PdNiGe₂ (#11), (001)-plane biaxial strain: +1% | LAK | DOS near EF (about ±0.2 eV) 0.328 states/eV per atom
Ni3Fe (C2/m) | GGA-PBE | DOS near EF (about ±0.2 eV) 1.222 states/eV per atom | mean magnitude of the group velocity on the Fermi surface 2.509 10⁵ m/s | spin polarization near the Fermi level -73.47 % | maximum atom-resolved spin moment 2.722 μB; vs measured: Ni3Fe (Cu3Au type, Pm-3m): ordered moment = 2.97 μB (for Fe, ordered, neutron diffraction)